Computed values

## hexagonal Co [P6$_{3}$/mmc, #194], (0001) cleavage with Ca replacing Co atoms at the fracture plane, 4.78 Ca atoms/nm² (1 per 4 primitive surface cells), charge-neutral supercell, cleaved between atomic layers 1.98 Å apart
r²SCAN on rescaled PBEsol geometries results
remark: not checked against measurements
change in rigid work of separation per Ca atom relative to the pure crystal: -0.86 eV
rigid-block cohesive strength estimated at the separation of maximum traction in PBEsol: 26.8 GPa
relative change in peak traction with respect to the pure crystal, estimated at the PBEsol peak opening: -22.9 %